Computed values

compound, space group, system, method, remark, top optical phonon [cm⁻¹]
hexagonal LaCu₂Al₃, "P6/mmm, no. 191", -, HSE12s, without LO-TO splitting, 397
rhombohedral Be₂Mg₂Se₃Te, "R3m, no. 160", "uniaxially strained by +2% along [11̄00], zero transverse strain", r2SCAN, without LO-TO splitting, 545